Simulation summary

ScZrLiZn (P4mm)
functional: MACE-MPA-0 (machine-learned potential)
remark: doubtful: it relaxed to a cell whose proportions differ from the given one's by over 8%
lowest optical-branch frequency at the BZ center (negative for an imaginary mode): 114.6 1/cm

Ga5N2P2Sb (R3m)
functional: optB88-vdW
theoretical bandgap energy: 0.0 eV

TiW2 (P-3m1)
functional: r²SCAN+rVV10
atomic volume: 16 Å3/atom

1T-S2Ta
functional: SCAN+rVV10
theoretical bandgap energy: 0.0 eV

Al5AsP3Sb (R3m)
functional: SOGGA
atomic volume: 22 Å3/atom

Hf2InMo (P4/mmm)
functional: DFT-PBEsol
remark: without LO-TO splitting
highest phonon wavenumber at q = 0 (without LO–TO splitting): 195 1/cm

Sr2Ir2GaSi (P4mm)
functional: MS2
density of electronic states g(E) within roughly 0.2 eV on either side of the Fermi level: 0.512 states/eV per atom

Al4BiP2Sb (P-4m2)
functional: PET-OMAD-S (machine-learned potential)
atomic volume: 25 Å3/atom

AsCa4ClSe2 (I4/mmm)
functional: PET-OMAD-S (machine-learned potential)
modulus of rigidity (Hill average): 29.20 GPa
Hill-averaged Young's modulus: 71.62 GPa
elastic constant C11: 108.8 GPa
elastic constant C12: 14.52 GPa
elastic constant C13: 16.37 GPa
elastic constant C33: 82.83 GPa

CuOSc2 (R3m), -1.5% biaxial strain in the (0001) plane
functional: DFT-HSE06
density of electronic states g(E) within roughly 0.2 eV on either side of the Fermi level: 0.510 states/eV per atom
average Fermi velocity: 2.956 10⁵ m/s
strain energy E_s: 4.764 meV atom⁻¹
direction-averaged in-plane stress σ_ip (positive for tension): -3.518 GPa

B2Co3Y (P6/mmm), on the lattice of ScCo3B2
functional: HSE12s
theoretical bandgap energy: 0.0 eV
experimental value: unstrained B2Co3Y (P6/mmm): band gap = 0 eV (a metal, no gap)

CuF3 (C2/m), -1.6% biaxial strain in the (001) plane
functional: r²SCAN+D3(BJ)
remark: without LO-TO splitting
highest phonon wavenumber at q = 0 (without LO–TO splitting): 526 1/cm